SnZnCa2 (Fm-3m) by r2SCAN+SOC => volume 26.7 Å³/atom
In2PdF5 (P4/mmm), (001) plane strained biaxially by +1% by PET-OMat-S (machine-learned potential) => volume 20.3 Å³/atom